DFT results

compound	symmetry	functional	remark	bulk over shear modulus	longitudinal sound speed [km/s]	transverse sound speed [km/s]	mean sound speed [km/s]	Debye temperature [K]	minimum lattice thermal conductivity [W/(m K)]
V6Cr5Al	Immm	DFT (r2SCAN)	metallic, and in good metals electrons carry most of the heat	2.13	5.69	3.06	3.41	433	1.2